First-principles data

formula	space group	case	theory	result
distorted-rutile niobium dioxide	#88	-	r2SCAN	frequency of the lowest Γ-point optical mode (negative values denote imaginary frequencies) 72.17 1/cm
CH$_6$N$_4$O$_4$	#14	at 8 GPa	r2SCAN+D4	effective mass of electrons 3.05 mₑ
In$_2$Au$_3$Pd$_2$Ni$_2$	#2	P-1 order with 57% unlike pairs	PBEsol	ΔH$_f$ -0.20 eV per atom
NbTaCN	#166	+2.4% uniaxial strain along [0001]	r2SCAN	volume per atom 11.2 Å³ per atom
PtRhScMg	#216	-	HSE06	ΔH$_f$ -1.13 eV per atom
KCO2H	Cmcm	-1% biaxial strain in the (100) plane	r2SCANh	reflectivity at 589 nm 4.304 %; n(589 nm) 1.524; extinction coefficient k at 589 nm 0.000; n(193 nm) 1.775; extinction coefficient k at 193 nm 0.009
SnHgMg$_2$Se$_4$	#25	-	WC	volume per atom 23.0 Å³ per atom
CS$_2$ (carbon disulfide)	#64	-	r2SCAN+D3(BJ)	volume per atom 25.7 Å³ per atom